Calculated properties

compound, system, method, remark, "O vacancy filling energy relative to ½F2 (q = 0 empty, q = +1 filled, EF at the CBM, negative if exothermic) [eV]", "O vacancy filling energy relative to ½F2 (q = +2 empty, q = +1 filled, EF at the CBM, negative if exothermic) [eV]"
F on O's site in amorphous InGaZnO4, "at an O site originally bonded to Ga at 1.85 Å, Ga at 1.86 Å, Zn at 2.11 Å", hybrid DFT (HSE06), a learned potential made the glass; not checked against measurements; one site in one model, -4.47, -4.62